| Compound | Space group | Theory | Result | lab value |
|---|---|---|---|---|
| TlSb3O4I2 | Amm2 | HSE06 | calculated band-gap energy 2.10 eV | - |
| InTeI | Cmc21 | rev-vdW-DF2 | ρ 5.35 g cm⁻³ | InTeI (monoclinic, P21/c): density = 5.07 g/cm³ (experimental density, not X-ray) |
| AgIBr | P-1 | the learned potential PET-MAD, at its own relaxed structure and not DFT's | volume after relaxation with a machine learning potential 33.00 Å3/atom; MLIP formation energy (MLIP-relaxed structures) -0.245 eV per atom; energy relative to competing phases from a machine-learning potential at its own optimized geometries 65 meV per atom | - |
| La2CH | R-3m | r²SCAN | calculated band-gap energy 0.00 eV | - |